crystal, system, theory, remark, result
"V_O complex with 2 N replacing 2 neighboring O, near the a-HfO2/a-In2O3 interface", 0.0 Å into the a-HfO2 from interface 1, HISS, one site in one model; a lower state of another sort isn't counted; a lower structure may be missing; involves a charge at which two N have bonded as N2 or its anion; the defect moves or rebonds away from this site; an unsure charge correction; its depth differs with its charge; not checked against measurements, "defect passivation energy versus isolated N2 and O2 molecules, negative if exothermic, EF at mid-gap of amorphous In2O3 3.52 eV"
an O vacancy with 2 N in place of 2 O beside it near the interface of amorphous HfO2 on monolayer MoS2, 1.1 Å into the amorphous HfO2 from interface 1, HISS, one site in one model; the defect moves or rebonds away from this site; a lower structure may be missing; involves a charge at which two N have bonded as N2 or its anion; includes a wider rearrangement of the stack; not checked against measurements, passivation reaction energy (negative if exothermic) exchanging atoms with N2 molecules and O2 molecules (Fermi level at mid-gap of monolayer MoS2) 5.96 eV